DFT results

KNaTeBr6 (11-20) surface (P312), 14.7 Å film by GGA-PBEsol => CBM depth below vacuum 4.8 eV
InAl3As3Sb (11-20) surface (P3m1), 4.2 Å film by N12-SX => CBM depth below vacuum 3.3 eV
SrGeN2 (P21/c), (001) surface, 10.5 Å film by HSE12s+SOC => CBM depth below vacuum 1.3 eV
BaGeAs2 (110) surface (I-42d), 15.8 Å film by r²SCAN => CBM depth below vacuum 3.0 eV
PbN3Br (010) surface (Pnma), 4.2 Å film by HISS => CBM depth below vacuum 3.1 eV
CaAl2Te4 (100) surface (P4/nbm), 8.0 Å film by r²SCAN => CBM depth below vacuum 3.6 eV
In3Ga2As3Sb2 (100) surface (Imm2), 8.6 Å film by r²SCAN => CBM depth below vacuum 3.9 eV
CdHg4SSe4 (100) surface (Imm2), 8.6 Å film by r²SCAN => CBM depth below vacuum 4.7 eV
La2NSeF (C2/m), (110) surface, 11.4 Å film by vdW-DF3-opt1 => CBM depth below vacuum 2.7 eV
K2AgNiBr6 (10-10) surface (R-3), 4.2 Å film by HSE => CBM depth below vacuum 6.7 eV
CaBiO2I (110) surface (Cmcm), 20.9 Å film by LDA => CBM depth below vacuum 2.8 eV
TeSe2 (C2), two-dimensional crystal, 3 layers by SCAN+rVV10 => CBM depth below vacuum 4.1 eV
CuAsO4 (I41md), (110) surface, 9.0 Å film by LDA => CBM depth below vacuum 7.7 eV
LaLuO3 (10-11) surface (R-3), 9.6 Å film by HSE => CBM depth below vacuum 1.0 eV
HgZn2S3 (010) surface (Cmc2_1), 10.2 Å film by HSE12 => CBM depth below vacuum 4.1 eV
CdZn4S2Te3 (010) surface (Cm), 8.3 Å film by GGA-PBEsol => CBM depth below vacuum 3.6 eV